Calculated properties

the reaction H2* → 2 H* on Rh(211) precovered with 2.2 hfac per nm² (1.78 nm² cell, hfac: hexafluoroacetylacetonate) was studied in harmonic transition-state theory on optB88-vdW//rev-vdW-DF2 (remark: the same calculation in rev-vdW-DF2 missed its lab check on clean surfaces' barriers; it may split as it lands; the search may have missed a lower arrangement of the layer), where its log10 k_fwd (s⁻¹) at 200 °C equals 13.0, its log10 k_fwd (s⁻¹) at 300 °C equals 13.1 and its log10 k_fwd (s⁻¹) at 400 °C equals 13.1.